underdense amorphous InGaZnO4 of density 4.75 g/cm³, O atom (bonded to 1 In and 2 Ga; 3.36 Å from the defect) at interstitial H (charge +1; as a hydroxyl; nearest metals Ga at 2.4 Å, In at 2.7 Å, Ga at 3.3 Å, Zn at 3.5 Å and Ga at 3.7 Å) by HSE06 on r²SCAN geometries (remark: such values missed their lab check; a learned potential made the glass) => NQCC C_Q for ¹⁷O 6.11 MHz